DFT results

trigonal BaCeUS6 (space group P-31c) by r²SCAN+rVV10 → formation enthalpy -1.75 eV per atom
cubic La12Co6Zn (space group Im-3) by r²SCAN → number of 5d electrons per lanthanum atom in filled states 2.3, DOS-weighted average of E − EF over occupied La 5d states -1.46 eV, number of 4f electrons per lanthanum atom in filled states 0.2, DOS-weighted average of E − EF over occupied La 4f states -1.17 eV, number of 3d electrons per cobalt atom in filled states 7.9, DOS-weighted average of E − EF over occupied Co 3d states -1.73 eV